Computed values

Task: estimate the HSE06 on r2SCAN geometries result for a Zn atom (bonded to 4 O at 1.88 to 2.04 Å) in a-InGaZnO4 (defect-free, quenched sample 1) (remark: such values missed their lab check; a learned potential made the glass).
Answer: C_Q(⁶⁷Zn) -20.2 MHz